DFT results

When the reaction O-H* + RuO4 → O-RuO3(OH)* at a full inhibitor layer of trimethoxy(phenyl)silane (bound by SiPh(OMe)3 + H* → SiC8H11O2* + CH4O; 2.1 per nm²), less one molecule per cell, on amorphous SiO2 with 4.1×10¹⁴ OH/cm² (supercell area 1.45 nm², p_gas = 10 Pa) is calculated with transition-state theory on r2SCAN+rVV10 (remark: not checked against measurements; a lower path may exist; one patch of a glass that a learned potential made; the reference layer relaxed to a lower form; the slab has a lower form; with estimated vibrations), the log₁₀ of the Arrhenius prefactor for the surface reaction starting from the adsorbed state, in s⁻¹, at 250 °C is 11.2 and the base-10 logarithm of the unimolecular rate constant from the adsorbed state in s⁻¹ at 250 °C is -1.9.
We ran transition-state theory on r2SCAN+rVV10 on the reaction HfCp(NMe2)3 → Hf(C5H5)(NMe2)2* + NMe2* (HfCp(NMe2)3 = (cyclopentadienyl)tris(dimethylamido)hafnium) at a full inhibitor layer of HCOOH (bound by HCOOH → CHO2* + ½ H2; 7.6 per nm²) on bare ruthenium(0001) (supercell area 1.57 nm², p_gas = 10 Pa) (remark: not checked against measurements; a structure isn't fully relaxed; from a constrained structure, not a true saddle; the inhibitors move aside, over an unknown barrier; with estimated vibrations) and found that its log₁₀ of the Arrhenius prefactor for the surface reaction starting from the adsorbed state, in s⁻¹, at 250 °C is 8.4 and its base-10 logarithm of the unimolecular rate constant from the adsorbed state in s⁻¹ at 250 °C is -40.2.
When the reaction Mo(CO)6 → Mo(CO)5* + CO* at a full inhibitor layer of thiophene (bound by thiophene → C4H4S*; 2.7 per nm²) on bare tungsten(110) (supercell area 1.48 nm², p_gas = 10 Pa) is calculated with transition-state theory on r2SCAN+rVV10 (remark: not checked against measurements; from a constrained structure, not a true saddle; the top may be a constrained point on the way into the layer; with estimated vibrations), the log₁₀ of the Arrhenius prefactor for the surface reaction starting from the adsorbed state, in s⁻¹, at 250 °C is 10.4 and the base-10 logarithm of the unimolecular rate constant from the adsorbed state in s⁻¹ at 250 °C is 3.6.
We ran transition-state theory on r2SCAN+rVV10 on the reaction O-H* + Mo(NtBu)2(NMe2)2 → O-Mo(NtBu)(NHtBu)(NMe2)2* (Mo(NtBu)2(NMe2)2 = bis(tert-butylimido)bis(dimethylamido)molybdenum) on β-Si3N4(0001) with 6.0 OH and 6.0 NH per nm² (1.50 nm² cell, gas at 10 Pa) (remark: this method missed its lab check on sticking probabilities; a lower path may exist; the slab has a lower form; with estimated vibrations) and found that its log₁₀ of the Arrhenius prefactor for the surface reaction starting from the adsorbed state, in s⁻¹, at 250 °C is 11.8 and its base-10 logarithm of the unimolecular rate constant from the adsorbed state in s⁻¹ at 250 °C is 6.5.